We ran HSE06 on Sr6SbSe4 in Cmcm, orthorhombic and found that its calculated bandgap is 0.2 eV. We ran r2SCAN on Sr3Zn2Si2 in C2/m, monoclinic and found that its Zn 3d orbital occupancy per atom is 10, its DOS-weighted average of E − EF over occupied Zn 3d states is -7.50 eV, its Si 3p orbital occupancy per atom is 3.9 and its DOS-weighted average of E − EF over occupied Si 3p states is -1.95 eV. When NaVIO6 in P312, trigonal is calculated with r2SCAN, the average QTAIM charge of Na is 0.91 e, the average QTAIM charge of V is 2.21 e, the average QTAIM charge of I is 3.55 e and the average QTAIM charge of O is -1.11 e. When K2BeF4 (potassium tetrafluoroberyllate) in Pnma, orthorhombic is calculated with r2SCAN, the elastic modulus c44 is 13.3 GPa, the elastic modulus c55 is 21.9 GPa and the elastic modulus c66 is 21.0 GPa.